Q: What does HISS + transition-state theory with a kT/h prefactor give for a C dangling bond (backed by three Si) near the interface of SiO2 on the polar faces of 4H-SiC (model 3) (0.8 Å into the 4H-SiC from interface 2, the C face, (000-1), of 4H-SiC against SiO2, total charge +1, reaction: C-H → bare C + H in a nearby bond) (remark: one path at one site in one model; the bonds that change differ from those named; the same calculation in HSE06 missed its lab check)?
A: The log10 of the zero-point-corrected reverse rate per second (at 125 °C) is 2.2 and the log10 of the zero-point-corrected reverse rate per second (at 400 °C) is 6.8.

Task: estimate the optB88-vdW//rev-vdW-DF2 result for the WHOCl3* + H* → WOCl3* + H2* step on the (110) surface of W (remark: this method puts whole depositions too far uphill).
Answer: reaction energy (each species adsorbed separately) 0.26 eV

Task: estimate the HSE result for a substitutional Re atom (Re_Si) in c-Si (charge +1, spin 1, about Td symmetry, nucleus: Si with 3 Si at 2.37 Å and 1 Re at 2.41 Å, 2.41 Å from the atom with the most spin, mean of 4 alike) (remark: a mean over unlike nuclei or directions).
Answer: net spin on the atom (in its Voronoi cell) -0.005 electrons, net s spin on the atom (in its PAW sphere) -0.007 electrons, net p spin on the atom (in its PAW sphere) -0.029 electrons and net d spin on the atom (in its PAW sphere) 0.011 electrons

Q: What does r2SCAN ΔSCF on r2SCAN+rVV10 geometries give for a C atom (in C2H6N; bonded to 3 H and N; one of 4 alike) of the adsorbed product of the step Ti(NMe2)3* → Ti(NMe2)2* + NMe2* (earlier: Ti(NMe2)4 dissociates at its bond to NMe2) on adsorbate-free Ru(0001) (adsorption density 0.99 nm⁻²) (remark: not checked against measurements; the product may have lower forms)?
A: The core-level C 1s binding-energy shift (relative to C bonded to 3 H and N in gaseous Ti(NMe2)4, after adding the adsorbate-free surface's work function) is -0.46 eV, the initial-state part of the C 1s shift (relative to C bonded to 3 H and N in gaseous Ti(NMe2)4, after adding the adsorbate-free surface's work function) is 1.96 eV and the final-state (screening) part of the C 1s shift (relative to C bonded to 3 H and N in gaseous Ti(NMe2)4, after adding the adsorbate-free surface's work function) is -2.42 eV.